Computed values

Crystal  Symmetry  System  Theory  Remark  Result
Ga2AlSb3  I-4m2, #119  V_Sb center, Wyck. 2c, x/a = 0, y/b = 0.5, z/c = 0.25  r²SCAN+rVV10 with HSE06 band edges  further charges may be stable  unpaired electrons (charge +1) 0.00; unpaired electrons (charge 0) 1; unpaired electrons (charge -1) 0.00; unpaired electrons (charge -3) 0.00
calcite-type indium orthoborate  -  F_O center, at the chemical potential limit most favorable to the defect  r²SCAN with HSE06 band edges  further charges may be stable  formation energy with Fermi level at valence band top (charge +1) -2.47 eV; formation energy with Fermi level at valence band top (charge -1) 7.34 eV
rock-salt quicklime  Fm-3m, #225  (210) face, terminated by half a plane of CaO, with CaO beneath, from the bulk band edges  HSE06 hybrid DFT  -  ionization potential 5.00 eV
zinc-blende indium(III) phosphide  F-43m, #216  (O_P–P_In) defect complex  HSE06 hybrid DFT  -  transition level above valence band (+3/+1) 0.21 eV; transition level below conduction band (+3/+1) 1.14 eV
4H-SiC  P63mc  Ta on C's site, site 2a at 0 0 0.19, in the growth that favours it most  r²SCAN with HSE06 band edges  -  formation energy with Fermi level in mid gap 9.40 eV
lanthanum oxysulfate  C2/c, #15  V_La center  r²SCAN with HSE06 band edges  -  unpaired electrons (charge +2) 1; unpaired electrons (charge +1) 0.00; unpaired electrons (charge 0) 1; unpaired electrons (charge -1) 0.00; unpaired electrons (charge -3) 0.00
calcium indate  Fd-3m, #227  Ca_In center  r²SCAN with HSE06 band edges  further charges may be stable  unpaired electrons (charge 0) 1; unpaired electrons (charge -1) 0.00
Bi14O16(SeO4)5  C2  Cl on O's site, site 4c at 0.23 0.22 0.31, in equilibrium with the phases into which the crystal would decompose  r²SCAN with HSE06 band edges  further charges may be stable  formation energy with Fermi level in mid gap 1.50 eV
Cd3SeS2  Fdd2, #43  (010) face, Cd2SeS-terminated, with Cd beneath  r²SCAN+rVV10  -  surface energy 0.53 J/m2
Mg2NiCu3  R-3m, #166  (10-11) face, terminated by half a plane of Cu, with Mg beneath  r2SCAN meta-GGA  -  surface energy 1.53 J/m2
BaHfSi3O9  P-6c2, #188  (11-20) face, terminated by half a plane of Si2O4, with O beneath  r2SCAN meta-GGA  -  filled surface states above valence top 1.71 eV; empty surface states below conduction bottom 0.80 eV; tensile surface stress averaged over directions 1.6 N/m
Al4CON2  I-42m, #121  (110) face, Al2N2-terminated, with Al2CO beneath, from the bulk band edges  r2SCAN meta-GGA  -  ionization potential 5.35 eV
V4W4Mo3  C2/m, #12  (010) face, V4W4Mo3-terminated, with V4W4Mo3 beneath  r2SCAN meta-GGA  -  outer atoms move out from slab middle (Mo) -0.07 Å; outer atoms move out from slab middle (V) -0.07 Å; outer atoms move out from slab middle (W) -0.05 Å
Al0.875Ti0.125N  P63mc  random alloy  r2SCAN meta-GGA  -  formation energy -1.55 eV/atom
ordered Mg0.25Hg0.25Zn0.5S  I-42m, #121  (001) face, terminated by half a plane of Zn, with 2 S beneath, from the bulk band edges  HSE06 hybrid DFT  -  ionization potential 6.41 eV
ordered Ga0.25Al0.75P  P-43m, #215  vanadium-for-Ga substitution  r²SCAN with HSE06 band edges  -  emission width at 300 K (electron capture at charge +1) 0.25 eV
BaMnO(BO3)  Pnma, #62  (100) face, terminated by half a plane of O, with B beneath  r²SCAN+U  -  tensile surface stress averaged over directions -0.3 N/m
LAO  I4/mcm, #140  V_O^0 center, 8h site at (0.23, 0.72, 0), O-rich conditions  r2SCAN meta-GGA  -  unrelaxed formation energy 6.74 eV; change of net moment 0.0 μB
Ca2Ge  Pnma  Ga on Ge's site  r²SCAN with HSE06 band edges  -  unpaired electrons (charge 0) 1; unpaired electrons (charge -1) 0.00
Zn0.629Sn0.371Se  F-43m, #216  random mixed crystal  r2SCAN meta-GGA  The cell didn't keep the structure that is given, since its atoms moved up to 2.2 Å from their sites, so its values are those of a distorted form  mixing energy 2.9 meV/atom; interaction parameter 0.025 eV per shared site; density 5.28 g/cm³; volume above Vegard's law -7.0 %
Heusler Co2FeGa  -  (111) face, terminated by half a plane of Co, with Ga beneath  r2SCAN meta-GGA  -  work function 4.33 eV
Cu1 Ga1 O1 S1  P2_1/c  dysprosium-on-copper substitution  r²SCAN with HSE06 band edges  further charges may be stable; 4f levels left out  transition level above valence band (+2/+1) 1.22 eV; transition level below conduction band (+2/+1) 0.12 eV; transition level above valence band (+1/0) 1.31 eV; transition level below conduction band (+1/0) 0.03 eV
scheelite strontium tungstate  I4_1/a, #88  Sr hopping between interstitial positions, ion charge: 2, path: the easiest  HSE06 on a learned potential's paths  -  migration barrier 0.43 eV
rock-salt lanthanum arsenide  Fm-3m, #225  (110) face, LaAs-terminated, with LaAs beneath  r²SCAN+rVV10  -  tensile surface stress averaged over directions 0.9 N/m